DFT results

We ran HSE06 on the hydrogen interstitial (H_i) in the vicinity of the interface between HfO$_2$/SiO$_2$ and Si$_{0.75}$Ge$_{0.25}$(001) coherently strained to silicon (0.1 Å into the Si0.75Ge0.25 from interface 1, the upper (001) face of Si0.75Ge0.25 against SiO2, bonded to 1 Ge + 1 Si at charge +1, bonded to 1 Si at charge -1) (remark: one site in one model; shallow levels aren't counted) and found that its stable charge with the Fermi level at the VBM of Si0.75Ge0.25 is 1 e and its stable charge with the Fermi level at the CBM of Si0.75Ge0.25 is -1 e. When Au on Si's site near the interface of SiO2 on Si0.75Ge0.25(001) strained to Si (3.6 angstroms inside the Si$_{0.75}$Ge$_{0.25}$ from interface 1) is calculated with TASK (remark: one site in one model; shallow levels aren't counted), the stable charge with the Fermi level at the VBM of Si0.75Ge0.25 is 0.00 e and the stable charge with the Fermi level at the CBM of Si0.75Ge0.25 is -1 e.